Computed values

the reaction Hf(N(CH3)2)3N* + H* → Hf(N(CH3)2)2N* + HN(CH3)2* on Hf/N-terminated HfN(100) / rev-vdW-DF2 (remark: a much lower path may exist) / r(Hf···N) of the scissile bond in the transition structure 2.80 Å / forming N-H bond distance at the TS 1.41 Å / absolute value of the transition-state imaginary frequency, frozen slab 1308 cm^-1 / q$_{Bader}$(ads) at the TS -0.91 e / zero-point energy correction to the forward activation energy 0.03 eV